At the transition-state theory on optB88-vdW//r²SCAN+rVV10 level, methoxo(methyl)bis(methylcyclopentadienyl)hafnium adsorbed on a full inhibitor layer of ethanol (bound by EtOH + OH* → C2H5O* + H2O; 5.9 per nm²) on a-HfO2 with an OH site density of 6.7 sites/nm² (1.19 nm² cell) (remark: not checked against measurements; one patch of a glass that a learned potential made; with estimated vibrations) shows a Arrhenius activation energy of molecular desorption (250 °C) of 1.02 eV, a log10 of the rate constant of molecular desorption in s⁻¹ (150 °C) of 6.5, a log10 of the rate constant of molecular desorption in s⁻¹ (250 °C) of 8.9 and a log10 of the rate constant of molecular desorption in s⁻¹ (350 °C) of 10.5.

At the transition-state theory on ωB97M-V//r²SCAN+rVV10 level, the reaction O-[C5H10F3Si]* + MoO2Cl2 → O-MoOCl2(O[C5H10F3Si])* at a full inhibitor layer of (dimethylamino)dimethyl(3,3,3-trifluoropropyl)silane (bound by SiMe2(C2H4CF3)(NMe2) + H* → SiC5H10F3* + C2H7N; 1.8 per nm²) on a-Al2O3 with an OH site density of 7.2 sites/nm² (1.11 nm² cell, gas at 10 Pa) (remark: not checked against measurements; one patch of a glass that a learned potential made; the slab has a lower form; with estimated vibrations) shows a log10 of the rate constant of the reaction from the adsorbed state in s⁻¹ (400 °C) of 3.2.